Computed values

Formula & Symmetry & Case & Functional & Remark & Result \\
\hline
gas-phase dissociation SiMe2Ph⁺ → SiMe2⁺ + Ph & - & - & ωB97M-V//ωB97X-D3(BJ) & not checked against measurements & dissociation energy at 0 K 5.06 eV \\
Ta2Be17 & R-3m & r2SCAN structure & r2SCAN + Boltzmann transport with a constant mean free path & this method missed its lab check & apparent carrier density from the size of the mean Hall coefficient at 295 K 2.16 ×10²² cm⁻³; Hall mobility at 295 K per nm of mean free path 1.87 cm²/(V s) \\